Formula, Space group, Case, Functional, Electron affinity [eV]
(10-11)-oriented rhombohedral Li₆UO₆ surface, "R-3m, no. 166", 5.2-Å-thick slab, DFT-HSE06, 1.5
Cu2GeSe3, Cmc21, "(100) surface, 5.8 Å film", DFT-PBEsol, 4.5
(110)-oriented cubic MgCuP surface, "F-43m, no. 216", 10.2-Å-thick slab, DFT-HSE06, 3.1
(110)-oriented tetragonal ordered Sn₀.₅Ge₀.₂₅Si₀.₂₅ surface, "I-42d, no. 122", H-terminated 6.4 Å slab, DFT-HSE06, 3.2